First-principles data

With r2SCAN meta-GGA, we obtain for Ag2Zn7Al2 (space group C2/m) an electrons per atom (filled shells, Ag 4d) of 9.8, a band centre from the Fermi level (filled shells, Ag 4d) of -6.08 eV, an electrons per atom (filled shells, Zn 3d) of 10, a band centre from the Fermi level (filled shells, Zn 3d) of -8.09 eV, an electrons per atom (filled shells, Al 3p) of 3.2 and a band centre from the Fermi level (filled shells, Al 3p) of -4.23 eV.

With r2SCAN meta-GGA, we obtain for MgNiRuSn (space group F-43m) a formation energy of -0.19 eV/atom.

With r2SCAN meta-GGA, we obtain for Cr2AlB6 (space group P6/mmm) a states at the Fermi level per eV per atom of its element (Cr 3d) of 0.58, a states at the Fermi level per eV per atom of its element (Al 3p) of 0.007 and a states at the Fermi level per eV per atom of its element (B 2p) of 0.072.

With r2SCAN meta-GGA, we obtain for Ca3NiAu (space group C2/m) an electrons per atom (filled shells, Ni 3d) of 9.1, a band centre from the Fermi level (filled shells, Ni 3d) of -1.62 eV, an electrons per atom (filled shells, Au 5d) of 9.9 and a band centre from the Fermi level (filled shells, Au 5d) of -4.77 eV.